DFT results

- ordered AlP0.8As0.2 [R3m, #160]: PET-OMat-S (machine-learned potential) second-order elastic constant C44 40.23 GPa, νH 0.259, Vickers hardness predicted by an empirical model 6.859 GPa, isotropic aggregate VP 7.340 km/s, transverse sound velocity vt of the polycrystalline aggregate 4.187 km/s, θD from the mean sound velocity 499.1 K
- CaPdZn6 [P4/mmm]: MACE-MPA-0 (machine-learned potential) second-order elastic constant C44 11.89 GPa, νH 0.404, isotropic aggregate VP 3.346 km/s, transverse sound velocity vt of the polycrystalline aggregate 1.343 km/s, θD from the mean sound velocity 170.5 K
- TiPd2Sb [P4/mmm]: PET-OMAD-S (machine-learned potential) second-order elastic constant C44 43.91 GPa, νH 0.378, isotropic aggregate VP 4.617 km/s, transverse sound velocity vt of the polycrystalline aggregate 2.045 km/s, θD from the mean sound velocity 271.0 K
- VHfTaC3 [P-3m1]: PET-OMAD-S (machine-learned potential) second-order elastic constant C44 208.9 GPa, νH 0.230, isotropic aggregate VP 6.647 km/s, transverse sound velocity vt of the polycrystalline aggregate 3.938 km/s, θD from the mean sound velocity 591.3 K